Computed values

Crystal, Case, Functional, Remark, Energy of segregation from the same kind of site in bulk CuAl₂ to the most stable site (negative if bound) [eV]
Mn substituting for Cu at the (211) twin boundary in θ-CuAl2, solute concentration per unit boundary area: 1.36 nm⁻², r2SCAN meta-GGA, not checked against measurements; may include another fault beside the boundary, -0.23